Calculated properties

At the r2SCAN+rVV10 level, Pd at the Cu position (Pd_Cu) in LaCu2Al3 (space group P6/mmm) (1 in 18) shows a density of states N(E) averaged over approximately EF ± 0.4 eV of 0.293 states/eV per atom.
At the DFT-HSE06 level, Hf6CuZn5 (space group C2/m) shows a density of states N(E) averaged over approximately EF ± 0.4 eV of 0.462 states/eV per atom.
According to DFT (LDA), HfZrVSe6 (space group R3) has a density of states N(E) averaged over approximately EF ± 0.4 eV of 0.474 states/eV per atom, a spin polarization ratio near the Fermi energy of 65.73 % and a highest spin moment of any atom of 1.175 μB.
At the DFT-HSE06 level, a neutral Mo-on-Ti antisite defect (Mo_Ti) (12-fold site) in Ti3WMo2B4 (space group Amm2) (30-atom cell) shows a density of states N(E) averaged over approximately EF ± 0.4 eV of 0.242 states/eV per atom.
According to r2SCAN+SOC, a neutral vacancy on the Pt sublattice (V_Pt) in PtAlO4 (space group I41md) (24-atom cell) has a density of states N(E) averaged over approximately EF ± 0.4 eV of 0.615 states/eV per atom.
According to DFT-HSE06, Zr at the vanadium position (Zr_V) in VTe2 (space group P-3m1) (1 in 9) has a density of states N(E) averaged over approximately EF ± 0.4 eV of 0.387 states/eV per atom, a spin polarization ratio near the Fermi energy of 35.93 %, a net spin magnetisation per cell of 12.46 μB and a highest spin moment of any atom of 1.957 μB.
At the r2SCAN+SOC level, Ge at the Au position (Ge_Au) in B11 TiAu (space group P4/nmm) (1 in 16) shows a density of states N(E) averaged over approximately EF ± 0.4 eV of 0.538 states/eV per atom.
According to LAK, Bi at the Pt position (Bi_Pt) in K2BaPtO4 (space group I-4m2) (1 in 4) has a density of states N(E) averaged over approximately EF ± 0.4 eV of 0.791 states/eV per atom.
At the r2SCAN+D3(BJ) level, VW2MoSi8 (space group P4/mmm) shows a density of states N(E) averaged over approximately EF ± 0.4 eV of 0.213 states/eV per atom.
According to DFT-r2SCAN, a neutral vacancy on the Ag sublattice (V_Ag) (12-fold site) in Ag4CuIn (space group P4/mmm) (24-atom cell) has a density of states N(E) averaged over approximately EF ± 0.4 eV of 0.303 states/eV per atom.
At the DFT-r2SCAN level, a neutral Zr vacancy in Zr2Sn (space group I4/mcm) (24-atom cell) shows a density of states N(E) averaged over approximately EF ± 0.4 eV of 0.621 states/eV per atom.
According to GAM, As at the Ge position (As_Ge) in SrRh2SiGe (space group I4mm) (1 in 5) has a density of states N(E) averaged over approximately EF ± 0.4 eV of 0.407 states/eV per atom.
At the vdW-DF-cx level, Fe substituting for Ru in Sr3Ru2O7 (space group Ccce) (1 in 8) shows a density of states N(E) averaged over approximately EF ± 0.4 eV of 0.468 states/eV per atom, a spin polarization ratio near the Fermi energy of -1.66 %, a net spin magnetisation per cell of 16.52 μB and a highest spin moment of any atom of 3.653 μB.
At the DFT-HSE06 level, NiCuAl2 (space group Fm-3m) shows a density of states N(E) averaged over approximately EF ± 0.4 eV of 0.184 states/eV per atom.
According to DFT-r2SCAN, RuPd3Si3Ge (space group Pm) has a density of states N(E) averaged over approximately EF ± 0.4 eV of 0.274 states/eV per atom and an energy relative to the composition-weighted average of RuPd3Ge4 and RuPd3Si4 in their Pm forms of 14.21 meV/atom.
According to DFT-r2SCAN, As substituting for Si (site 1 of 5) in VMo4Si10 (space group I4/mmm) (5% As) has a density of states N(E) averaged over approximately EF ± 0.4 eV of 0.166 states/eV per atom.
At the HSE12 level, Co at the Rh position (Co_Rh) in RhIn2 (space group P4/mmm) (1 in 8) shows a density of states N(E) averaged over approximately EF ± 0.4 eV of 0.355 states/eV per atom.
According to r2SCAN+SOC, Ca at the Nb position (Ca_Nb) in Nb2AlC MAX phase (space group P63/mmc) (6.25% Ca) has a density of states N(E) averaged over approximately EF ± 0.4 eV of 0.340 states/eV per atom.
At the DFT-PBEsol level, V3N2 (space group R-3c) shows a density of states N(E) averaged over approximately EF ± 0.4 eV of 0.694 states/eV per atom.
According to DFT-HSE06, Cu substituting for Ni in Ti4Ni2O (space group Fd-3m) (1 in 8) has a density of states N(E) averaged over approximately EF ± 0.4 eV of 0.335 states/eV per atom, a spin polarization ratio near the Fermi energy of 15.11 %, a net spin magnetisation per cell of 14.07 μB and a highest spin moment of any atom of 0.636 μB.
According to optB88-vdW, InSnSb (space group P3m1) (remark: doubtful) has a density of states N(E) averaged over approximately EF ± 0.4 eV of 0.473 states/eV per atom.
At the rev-vdW-DF2 level, TiAu2Sn (space group P4/mmm) shows a density of states N(E) averaged over approximately EF ± 0.4 eV of 0.702 states/eV per atom.
According to SG4, Si substituting for As (site 1 of 2) in Ca8As5Se (space group I-4) (1 in 10) has a density of states N(E) averaged over approximately EF ± 0.4 eV of 0.389 states/eV per atom.
At the DFT-PBEsol level, a neutral vacancy on the vanadium sublattice (v_V) in SrVNiAs2 (space group I-4m2) (25-atom cell) shows a density of states N(E) averaged over approximately EF ± 0.4 eV of 0.586 states/eV per atom, a net spin magnetisation per cell of 0.000 μB and a highest spin moment of any atom of 0.000 μB.
At the DFT-r2SCAN level, Hf at the Zr position (Hf_Zr) (next to 6 P) in Zr4P3S (space group R-3m) (1 in 16) (remark: doubtful: the cells may differ in a second way, such as a distortion that only some of them made, so their differences needn't come from the stated change) shows a density of states N(E) averaged over approximately EF ± 0.4 eV of 0.411 states/eV per atom.
At the r2SCAN+D3(BJ)-ATM level, In at the Zn position (In_Zn) (10-fold site) in LuZn12 (space group C2/m) (1 in 24) shows a density of states N(E) averaged over approximately EF ± 0.4 eV of 0.197 states/eV per atom.
According to DFT-PBEsol, Ta2W3 (space group Fmmm) has a density of states N(E) averaged over approximately EF ± 0.4 eV of 0.554 states/eV per atom.
According to AM05, Ir at the Co position (Ir_Co) (12-fold site) in antiperovskite Co4N (1 in 32) has a density of states N(E) averaged over approximately EF ± 0.4 eV of 1.249 states/eV per atom, a spin polarization ratio near the Fermi energy of -71.12 %, a net spin magnetisation per cell of 49.74 μB and a highest spin moment of any atom of 1.937 μB.
At the DFT-HSE06 level, Ge at the As position (Ge_As) (site 4 of 4) in Ga5AlN2As4 (space group Cm) (1 in 12) shows a density of states N(E) averaged over approximately EF ± 0.4 eV of 0.064 states/eV per atom.
According to DFT-HSE06, Pt at the Co position (Pt_Co) in HfCo2Al5 (space group I4/mmm) (1 in 8) has a density of states N(E) averaged over approximately EF ± 0.4 eV of 0.250 states/eV per atom.
At the optPBE-vdW level, CaCu3O4 (space group Pm-3n) shows a density of states N(E) averaged over approximately EF ± 0.4 eV of 0.404 states/eV per atom.
According to DFT-HSE06, P at the N position (P_N) (site 2 of 2) in Nb8CN3 (space group P-3m1) (1 in 12) has a density of states N(E) averaged over approximately EF ± 0.4 eV of 0.349 states/eV per atom.